Computed values

A surface Mg atom (bonded to 5 O; 1.1 Å below the adsorbate-free surface's top heavy atom; one of 2 alike) beside intact adsorbed SiCl4 on hydroxyl-terminated MgO(111) with 13.1 bridging OH groups per square nanometer (coverage 1.09 per nm²) was studied in r²SCAN ΔSCF on r²SCAN+rVV10 geometries (remark: its lab check passed, but had no case like this; a bond of the surface opens), where its Mg 2p3/2 core-level shift with respect to the substrate line equals 0.31 eV, its initial-state contribution to the Mg 2p3/2 core-level shift relative to the substrate peak equals 0.19 eV and its core-hole screening contribution to the Mg 2p3/2 BE shift relative to the substrate signal equals 0.12 eV.
A Mg atom (in Cl3HfMgO; bonded to O, and to 4 O of the surface) of the adsorbed product of the step Mg-O-H* + HfCl4 → Mg-O-HfCl3* + HCl (earlier: MgCp2 binds at O-H and loses Cp as CpH, then H2O replaces the grafted group's Cp with OH, releasing CpH) on α-cristobalite SiO2(101) slab with single (Q3) silanols at a coverage of 4.9 nm⁻² (coverage 0.61 per nm²) was studied in PBEsol ΔSCF on r²SCAN+rVV10 geometries (remark: not checked against measurements; the product may have lower forms), where its core-level Mg 2p3/2 binding-energy shift (relative to Mg bonded to 10 C in gaseous MgCp2) equals -0.20 eV.
Within PBEsol ΔSCF on r²SCAN+rVV10 geometries, a Mg atom (bonded to 3 C, and to 3 O of the surface) of intact adsorbed MgCp2 on bare α-Al2O3 (0001) substrate (coverage 0.73 per nm²) (remark: not checked against measurements; partly dissociated, with a bond stretched by over 18%) is found to have a core-level Mg 2p3/2 binding-energy shift (relative to Mg bonded to 10 C in gaseous MgCp2) of -1.26 eV.